Formula & Symmetry & Case & Method & Remark & Result \\
\hline
unsupported 8-cation-layer (011) slab cleaved from ferroelectric o-Hf0.5Zr0.5O2 (Pca21) & - & polar axis c, Hf and Zr in alternate planes, with 3 HF taken up on each face per 37 Å² cell & r2SCAN on r2SCAN+rVV10 geometries & not checked against measurements; includes the effect of the field from its faces' net charge; rough, as the bare film leaves this phase & energy change from the bare film (per HF taken up, negative if favorable) -1.710 eV \\
Cd3In & No. 221 & r2SCAN structure & GGA-PBEsol & the lattice has imaginary phonons at 295 K in one or more functionals & ballistic conductance per area (across the (001) plane) 0.877 ×10¹⁵ S/m²; ballistic conductance per area (across the (110) plane) 0.872 ×10¹⁵ S/m²; ballistic conductance per area (across the (111) plane) 0.865 ×10¹⁵ S/m² \\
MgO (magnesia) & - & defect pair of an interstitial hydrogen atom and a vacant magnesium site, charge +1, spin 1, about Cs symmetry, nucleus: O with 5 Mg at 2.12 to 2.24 Å, with the most spin & r2SCAN on HSE06 geometries & HSE06, which gave the structure, may spread the hole too far; in a test radical the isotropic part was over 25% off the all-electron value & isotropic ¹⁷O hyperfine coupling a -38.0 MHz; axial ¹⁷O hyperfine coupling b (A∥ = a + 2b) -44.7 MHz \\
adlayer of NiCp on Si-terminated NiSi2(111) & - & 1.15 nm² cell & r2SCAN+rVV10//rev-vdW-DF2 & not checked against measurements; may be too high, as it was run without spin & mean formation energy per adsorbate (0.9 per nm², against Ni(s), CH4(g) and H2(g)) 5.27 eV; mean formation energy per adsorbate (1.7 per nm², against Ni(s), CH4(g) and H2(g)) 5.22 eV; mean formation energy per adsorbate (2.6 per nm², against Ni(s), CH4(g) and H2(g)) 5.21 eV; mean formation energy per adsorbate (3.5 per nm², against Ni(s), CH4(g) and H2(g)) 5.59 eV; mean formation energy per adsorbate (5.2 per nm², against Ni(s), CH4(g) and H2(g)) 6.60 eV \\